Crystal  Space group  System  Method  Remark  Result
CH3N(CH2)CH2CH(CH3)O adsorption on Ni-terminated δ-Ni2Si(100), axes ordered b < a < c  -  -  rev-vdW-DF2  -  C-O bond length within the adsorbate 1.44 Å
Al3Sc  Pm-3m  S trapped at a vacancy of Al, S next to 8 Al and 4 Sc  r2SCAN+rVV10 on rescaled r2SCAN geometries  not checked against measurements  binding energy of interstitial S to the vacancy (positive if they attract, without zero-point energy) 3.04 eV; binding energy of interstitial S to the vacancy (positive if they attract, with zero-point energy from r2SCAN) 3.05 eV